formula, symmetry, method, computed E_g [eV]
La2CuAl, "P4/mmm, no. 123", rSCAN, 0.00